Crystal & Space group & Case & Method & Remark & Result \\
\hline
dissociation of adsorbed RuOF$_4$ into adsorbed RuOF$_3$ and F on CH$_3$-precovered Ru(0001) (5.9 CH$_3$ per nm²) & - & surface cell area 1.02 nm² & harmonic transition-state theory on RPBE//rev-vdW-DF2 & the saddle has no imaginary mode on a rigid slab; may be too fast, as any rise to the separated fragments isn't counted & log10 of the forward rate constant in s⁻¹ at 200 °C 9.0; log10 of the forward rate constant in s⁻¹ at 300 °C 9.7; log10 of the forward rate constant in s⁻¹ at 400 °C 10.3 \\
low-cristobalite SiO$_2$(101) (single-silanol coverage: 4.9 nm⁻²) & - & band of the Si-O stretch of O bonded to Al and Si (mixed with the Al-O stretch of O bonded to Al and Si; one mode per cell) at the reacting site after the step O-SiMe3* + Al2Me6 → O-Al2Me5* + SiMe4 (earlier: SiMe3(NMe2) binds at O-H and loses NMe2 as HNMe2), cell area 1.6 nm² & DFT-PBEsol & not checked against measurements; the product may have lower forms & out-of-plane IR intensity per cell 280 km/mol \\
a bilayer of GaSe-type GaInS2 (S-In-Ga-S from the bottom) on PtSe2 in AbC AbbA stacking & - & sites lettered from the bottom, anions in capitals, strained to a common lattice & rev-vdW-DF2 & not checked against measurements; sensitive to the choice of valence shells & distance from the top atomic plane of the lower layer to the bottom atomic plane of the upper layer 2.897 angstrom \\
aqueous-phase rupture of the Si–O linkage by the OH⁻ ion in tin silicate modeled as the cluster SiF$_3$-OSn(OH)$_3$ & - & 1 M etchant, 3 more waters treated explicitly, associative channel & LC-ωPBE-D3(BJ)/SMD//B3LYP-D4 & this method missed its lab check; includes the metal's uptake of water; the metal may hold too few waters; forms with a further bridge, which can be much lower, were left out & complexation free energy at 25 °C (reactant complex minus separated reactants) -96.4 kJ/mol; Gibbs free energy difference ΔG at 25 °C of transition state 1 (Si-O formation accompanied by H transfer) with respect to the sum of the isolated reactants -81.1 kJ/mol; relative free energy ΔG of the adduct IM1 at 25 °C (separated reactants taken as zero) -97.5 kJ/mol; free energy of the second transition state (2 hydrogen transfers) with respect to the isolated reactants at 25 °C -73.3 kJ/mol; relative free energy at 25 °C of the adduct formed as the second intermediate, with the sum of the isolated reactants set to zero -93.2 kJ/mol; free energy of the Si–O bond-forming transition state TS3 relative to the isolated reactants at 25 °C -76.8 kJ/mol \\
an extra Mo atom in amorphous Na2Si2O5 & - & charge +2, mean over cells & HSE06 on r2SCAN geometries & not checked against measurements; a learned potential made the glass; a lower path may be missing & diffusion barrier for 10 Å of travel starting at the global-minimum site 2.30 eV \\
Cu_Ta substitutional defect in amorphous TaB$_2$ & - & mean value over the sites sampled & DFT-r2SCAN & not checked against measurements; a learned potential made the glass; some hops end in hardly any well; some hops differ from the host atom's; only 2 sites gave a value; sites were chosen for an easy hop of the host's atom & ΔQ relative to Ta self-diffusion (ΔE$_m$ − E$_b$, vacancy mechanism, E$_b$ > 0 for attraction) -1.95 eV \\
aluminium nitride (AlN) & - & V$_{N}$–B$_{Al}$ pair, charge 0, Cs symmetry, atom: the defect's B, with 3 N as neighbours & HSE06 at r2SCAN's lattice & - & highest single-atom vibrational wavenumber with all other atoms frozen 664 cm-1 \\
cluster of 4 gold atoms on an octahedrally coordinated (1T) SnS$_2$ monolayer & - & best structure from the search, no reaction with the substrate & rev-vdW-DF2 & the same calculation in r2SCAN+rVV10 missed its lab check & excess energy per atom relative to the bulk metal 1.18 eV; mean adsorption energy per atom relative to free atoms (positive = exothermic) 2.19 eV; dissociation energy into adsorbed 2-atom and 2-atom clusters 1.25 eV \\
5-atom Al cluster on the bare TiC(100) surface & - & unreacted adsorbed state & DFT-PBEsol & the same calculation in r2SCAN+rVV10 missed its lab check; a larger cell may hold a lower, longer shape & heaped or upright form energy, taken relative to the flat-lying form 0.86 eV \\
Al(111) (clean surface) & - & surface Al atom (bonded to 6 Al, and to F of the adsorbate; 0.3 Å above the adsorbate-free surface's top heavy atom) beside reacted SF6 (split into F3S (with no bond to the surface) and 3 × F (on Al)), at a coverage of 0.91/nm² & PBEsol ΔSCF on r2SCAN+rVV10 geometries & its lab check passed, but had no case like this; other products may be lower & binding energy of the Al 2p3/2 photoemission line (zero at the Fermi level, calibrated using one measured line) 72.91 eV; XPS chemical shift of Al 2p3/2 from the substrate component 0.27 eV \\
zirconium(IV) carbide (ZrC) & Fm$\bar{3}$m & V_C–O complex, O adjacent to 6 Zr & DFT-r2SCAN & - & net Bader charge of oxygen -1.46 e; Bader atomic volume of oxygen 12.3 Å3 \\
gaseous Ir(iPr-amd)(C2H4)⁻ & - & doublet, anion of: (N,N'-diisopropylacetamidinato)(ethylene)iridium & ωB97X-D3(BJ) & - & ZPE 8.062 eV \\